Simulation summary

At the r²SCAN+rVV10 level, the reaction C3H9Si* + H2 → C3H10Si + H* at a full inhibitor layer of (diethylamino)trimethylsilane (bound by SiMe3(NEt2) → C4H10N* + SiC3H9*; 1.3 per nm²) on bare Mo(110) slab (1.54 nm² supercell) (remark: the saddle may be that of another motion) shows a d_TS(H–Si) of the bond formed in the reaction of 3.06 Å, a transition-state distance of the cleaved H-H bond of 0.76 Å, a smallest of the 3 scissile silicon–molybdenum bond distances at the transition state of 2.65 Å, a longest silicon–molybdenum distance in the transition state among the 3 such bonds broken in the reaction of 2.78 Å, a shorter of the two scissile carbon–molybdenum bond distances at the transition state of 2.67 Å and a carbon–molybdenum distance in the transition state for the longer of the two such bonds broken in the reaction of 2.69 Å.